Computed values

* Si vacancy decorated with 3 H atoms near the interface of HfO2 on Si(001), 3.1 Å inside the Si from interface 1, where its top (001) surface meets HfO2: DFT-HSE06 (remark: one site in one model) net spin moment (charge state 0) 1 μB, largest Hirshfeld spin of one atom, on Si (charge state 0) 0.49 μB
* an extra Mo atom in amorphous HfAl2O5, charge +4, mean over cells' lowest sites: DFT-r2SCAN (remark: a learned potential made the glass) net spin moment 1 μB
* complex of one oxygen vacancy and 2 hydrogen atoms near the m-HfO2(001)/a-SiO2 interface, m-HfO2 side of interface 1, defect-interface separation 0.7 Å: DFT-HSE06 (remark: one site in one model) net spin moment (charge state -2) 0.00 μB
* one Br atom on free-standing monolayer h-BN with a six-atom hole (one ring) whose 6 rim atoms each carry one H, where it lands: HSE06-D3(BJ) on r2SCAN+rVV10 geometries net spin moment 1 μB, calculated gap between the filled and empty levels at Γ (in a periodic sheet of 72 atoms) 1.98 eV
* N dangling bond backed by two Si in which Se replaces the N, close to the interface of Si3N4 and the polar faces of GaN, depth 2.5 Å in a-Si3N4 from interface 2 with the N face (000-1) of GaN: DFT-HSE06 (remark: one site in one model) net spin moment (charge state +2) 0.00 μB, length of the Se atom's shortest bond, to N (charge state +2) 1.955 Å, intrinsic atomic orbital (IAO) charge of the Se atom (charge state +2) 0.14 e
* 1H-MoS2 monolayer (free-standing) with two nearest-possible S vacancies on opposite faces, plus one P atom, at the landing position: RPBE-D3(0) on r2SCAN+rVV10 geometries net spin moment 1 μB
* H adatom on free-standing monolayer TiS3: DFT-HSE06 (remark: the same atoms are lower as another defect; such sites, shapes and spins missed their lab check) net spin moment (charge +1) 0.0 μB, distance from the H atom to its nearest neighbour, S (charge +1) 1.35 Å, height of the H atom above the sheet's outer atomic plane (charge +1) 1.69 Å, Bader charge of the H atom (charge +1) 0.04 e, net spin moment (charge 0) 1 μB, distance from the H atom to its nearest neighbour, S (charge 0) 1.35 Å
* freestanding 2H-phase MoS2 monolayer with one S atom replaced by F under 4% in-plane biaxial tension: DFT-HSE06 (remark: such sites, shapes and spins missed their lab check) net spin moment (charge +1) 0.0 μB, distance from the F atom to its nearest neighbour, Mo (charge +1) 2.25 Å, Bader charge of the F atom (charge +1) -0.73 e, net spin moment (charge 0) 1 μB, distance from the F atom to its nearest neighbour, Mo (charge 0) 2.15 Å, Bader charge of the F atom (charge 0) -0.74 e
* near-interface In_Si in a-SiO2/a-InGaZnO4 (model 2), within a-SiO2, 3.0 Å beyond interface 1, first shell of 4 O: DFT-HSE06 (remark: one site in one model) net spin moment (charge state +1) 0.00 μB, length of the In atom's shortest bond, to O (charge state +1) 1.956 Å, intrinsic atomic orbital (IAO) charge of the In atom (charge state +1) 1.41 e
* O vacancy near the interface of a-Al2O3 on In2O3(001) in the bixbyite (Ia-3) structure, a-Al2O3 side, 1.1 Å from interface 2, local coordination 3 Al + 1 In: DFT-HSE06 (remark: one site in one model) net spin moment (charge state +2) 0.00 μB, shortest distance across the vacancy, Al-Al (charge state +2) 3.07 Å
* Ga vacancy with added 2 H near the interface of Si3N4 on the polar faces of Al0.25Ga0.75N, 3.2 Å deep in Al0.25Ga0.75N, measured from interface 1, its cation face (0001) adjoining Si3N4: DFT-HSE06 (remark: one site in one model) net spin moment (charge state +1) 0.00 μB
* Ga on Al's site near the interface of amorphous Al2O3 on amorphous InGaZn4O7, 1.0 Å into the amorphous Al2O3 from interface 2, at a site bonded to 5 O: DFT-HSE06 (remark: one site in one model) net spin moment (charge state 0) 0.00 μB, length of the Ga atom's shortest bond, to O (charge state 0) 1.839 Å, intrinsic atomic orbital (IAO) charge of the Ga atom (charge state 0) 1.10 e
* Ga_Si defect near the interface of SiO2 with the polar faces of GaN, amorphous SiO2 on GaN(000-1) (N face), interface no. 2, 5.7 Å from the interface into the SiO2, site with 4 O nearest neighbours: DFT-HSE06 (remark: one site in one model) net spin moment (charge state 0) 1 μB, length of the Ga atom's shortest bond, to O (charge state 0) 1.768 Å, intrinsic atomic orbital (IAO) charge of the Ga atom (charge state 0) 1.26 e, largest Hirshfeld spin of one atom, on O (charge state 0) 0.77 μB
* interstitial carbon close to the interface of nitridated SiO2 on the polar faces of 4H-SiC, 5.5 Å into the amorphous SiO2 from interface 1, the Si face, (0001), of 4H-SiC against nitrided SiO2, bonded to 1 O + 1 Si at charge +2, bonded to 1 O + 2 Si at charge -1: DFT-HSE06 (remark: one site in one model) net spin moment (charge state +1) 1 μB, length of the C atom's shortest bond, to O (charge state +1) 1.210 Å, intrinsic atomic orbital (IAO) charge of the C atom (charge state +1) 0.11 e, largest Hirshfeld spin of one atom, on C (charge state +1) 0.61 μB
* interstitial C near the interface of amorphous Al2O3 on amorphous InGaZnO4, 0.8 Å into the amorphous InGaZnO4 from interface 1, bonded to 1 Ga + 1 O at charge +2: DFT-HSE06 (remark: one site in one model) net spin moment (charge state +2) 0.00 μB, length of the C atom's shortest bond, to O (charge state +2) 1.116 Å, intrinsic atomic orbital (IAO) charge of the C atom (charge state +2) 0.37 e
* an O vacancy near the interface of Al2SiO5 on GaN(0001), 3.7 Å into the amorphous Al2SiO5 from interface 2, the N face, (000-1), of GaN against Al2SiO5, at a site bonded to 1 Al + 1 Si: DFT-HSE06 (remark: one site in one model) net spin moment (charge state +2) 0.00 μB, shortest distance across the vacancy, Si-Al (charge state +2) 5.23 Å
* N on O's site with added H near the interface of amorphous Al2O3 on β-Ga2O3(-201), 5.9 Å inside β-phase Ga2O3 from interface #1: DFT-HSE06 (remark: one site in one model; its depth differs with its charge) net spin moment (charge state 0) 0.00 μB
* an O vacancy with added 2 H near the interface of Si4O5N2 on Si(001), 4.7 Å into the amorphous Si4O5N2 from interface 1: DFT-HSE06 (remark: one site in one model; the passivant doesn't stay bonded at the defect; the defect moves or rebonds away from this site; its rebonding leaves an atom further out short of a bond) net spin moment (charge state +4) 0.00 μB
* an O vacancy with added N near the interface of Al2O3 on 4H-SiC(0001), 0.8 Å into the amorphous Al2O3 from interface 1, the Si face, (0001), of 4H-SiC against Al2O3: DFT-HSE06 (remark: one site in one model) net spin moment (charge state +1) 0.00 μB, length of the N atom's shortest bond, to C (charge state +1) 1.645 Å, intrinsic atomic orbital (IAO) charge of the N atom (charge state +1) -0.80 e
* N on Si's site near the interface of pseudomorphic Si0.75Ge0.25 on Si(001), d = 2.4 Å into Si from interface 1, 4 bonded Si neighbours: DFT-HSE06 (remark: one site in one model) net spin moment (charge state -1) 0.00 μB, length of the N atom's shortest bond, to Si (charge state -1) 1.814 Å, intrinsic atomic orbital (IAO) charge of the N atom (charge state -1) -0.99 e
* interstitial O near the interfaces of the HfO2/SiO2/Si(110) structure, amorphous SiO2 side, 0.7 Å from Si/SiO2 interface 1 at the upper Si(110) face, 0 charge state bonded to 2 Si, -2 state to 2 Si: DFT-HSE06 (remark: one site in one model; its rebonding leaves an atom further out short of a bond; its depth differs with its charge) net spin moment (charge state -2) 0.00 μB, length of the O atom's shortest bond, to Si (charge state -2) 1.703 Å, intrinsic atomic orbital (IAO) charge of the O atom (charge state -2) -0.97 e
* regular Ge-Ge bond decorated with 2 H near the Ge(001)/nitrided GeO2 interface, d_int = 1.1 Å (in Ge, from interface #2): DFT-HSE06 (remark: one site in one model) net spin moment (charge state +1) 1 μB, largest Hirshfeld spin of one atom, on Ge (charge state +1) 0.41 μB
* near-interfacial Ge_i defect in a heterostructure of HfO2/SiO2 on Si0.75Ge0.25(001) epitaxially strained to Si, 1.4 Å into the amorphous SiO2 from interface 4, the lower (001) face of Si0.75Ge0.25 against SiO2, bonded to 3 O at charge +2, bonded to 1 H + 1 O + 2 Si at charge 0: DFT-HSE06 (remark: one site in one model) net spin moment (charge state +2) 0.00 μB, length of the Ge atom's shortest bond, to O (charge state +2) 1.918 Å, intrinsic atomic orbital (IAO) charge of the Ge atom (charge state +2) 0.94 e
* interstitial H near the interface of SiO2 on relaxed Si0.25Ge0.75(001), depth of 2.8 Å in amorphous SiO2 from interface 2, 1 Ge neighbor(s) in charge state +1, 1 H neighbor(s) in charge state -1: DFT-HSE06 (remark: one site in one model; its depth differs with its charge) net spin moment (charge state +1) 0.00 μB, length of the H atom's shortest bond, to Ge (charge state +1) 1.526 Å, intrinsic atomic orbital (IAO) charge of the H atom (charge state +1) 0.00 e
* normal Si–Si bond plus 2 extra H atoms near the interface of SiO2 with Si0.5Ge0.5(001) pseudomorphically strained to Si, Si0.5Ge0.5 side of interface 1, d = 1.6 Å: DFT-HSE06 (remark: one site in one model; the passivant doesn't stay bonded at the defect; the defect moves or rebonds away from this site; its rebonding leaves an atom further out short of a bond; its depth differs with its charge) net spin moment (charge state +1) 1 μB, largest Hirshfeld spin of one atom, on Si (charge state +1) 0.50 μB
* Cd on B's site beside a vacancy of N in free-standing monolayer h-BN: DFT-HSE06 (remark: such sites, shapes and spins missed their lab check) net spin moment (charge +1) 1 μB, distance from the Cd atom to its nearest neighbour, N (charge +1) 2.08 Å, Bader charge of the Cd atom (charge +1) 0.72 e, net spin moment (charge 0) 0.0 μB, distance from the Cd atom to its nearest neighbour, N (charge 0) 2.02 Å, Bader charge of the Cd atom (charge 0) 0.62 e
* interstitial Ir in a-SiOₓ with stoichiometry parameter x = 1.75, q = 0, average of the lowest-energy sites of the cells: DFT-r2SCAN (remark: the glass is a bond-switching model) net spin moment 1 μB
* As vacancy near the pseudomorphic In0.5Ga0.5As/InP(001) interface, z = 9.6 Å into In0.5Ga0.5As, with z = 0 at interface 2, site surrounded by 2 Ga and 2 In nearest neighbours: DFT-HSE06 (remark: one site in one model) net spin moment (charge state +2) 1 μB, shortest distance across the vacancy, In-In (charge state +2) 3.89 Å, largest Hirshfeld spin of one atom, on In (charge state +2) 0.24 μB
* Si vacancy defect near the (111) Si/SiO2 interface, d = 4.9 Å into Si from interface 1, 4 bonded Si neighbours: DFT-HSE06 (remark: one site in one model) net spin moment (charge state +2) 0.00 μB, shortest distance across the vacancy, Si-Si (charge state +2) 3.16 Å
* vacant O site near the boundary between non-crystalline La2O3 and non-crystalline HfO2, within a-HfO2, 4.1 Å beyond interface 2, first shell of 3 Hf: DFT-HSE06 (remark: one site in one model) net spin moment (charge state -2) 0.00 μB, shortest distance across the vacancy, Hf-Hf (charge state -2) 3.14 Å
* an O dangling bond (backed by three Hf) with Cl in place of the O near the interface of amorphous HfO2 on monolayer MoS2, 2.0 Å into the amorphous HfO2 from interface 1: HSE06+D3(BJ) (remark: one site in one model) net spin moment (charge state 0) 0.00 μB, length of the Cl atom's shortest bond, to Hf (charge state 0) 2.668 Å, intrinsic atomic orbital (IAO) charge of the Cl atom (charge state 0) -0.36 e
* one Cl atom on a free-standing h-BN sheet one atomic layer thick with a hole made by removing one six-membered ring, its 6 edge atoms each bearing a single H, at the landing position: RPBE-D3(0) on r2SCAN+rVV10 geometries net spin moment 1 μB